Simulation summary

Task: estimate the PBEsol result for the Σ3 symmetric tilt grain boundary in fcc Ag with boundary plane (111) and tilt axis [11̄0] (tensile test normal to the boundary, 0 K, zero in-plane strain, 12-site bicrystal, min. width 2.9 Å, GB separation 14 Å) (remark: not checked against measurements; too small to tell from the scatter between runs).
Answer: change in the ideal tensile strength from the perfect crystal's (that being pulled the same way in its smallest cell) 1.3 %

Task: estimate the PBEsol result for the (10-11)[1-210] symmetric tilt grain boundary in hcp Ru (pulled along its normal at 0 K with the lateral lattice held, 28-site bicrystal 2.7 Å across at its narrowest with boundaries 14 Å apart) (remark: not checked against measurements).
Answer: change in the ideal tensile strength from the perfect crystal's (that being pulled the same way in its smallest cell) -15.5 %